Simulation summary

When Bi2O2Se (I4/mmm) (-0.5% uniaxial strain along [100]) is calculated with PBEsol, the computed direct gap Eg,dir is 1.427 eV.
When TiZr2S3Se3 (P3m1) is calculated with r²SCAN+SOC, the computed direct gap Eg,dir is 0.418 eV.